Computed values

Crystal	Space group	Functional	Elastic-constant Debye temperature TD [K]
RuW₃Ni₂Ag₂Al₈	Fmmm	GGA-PBEsol	386.7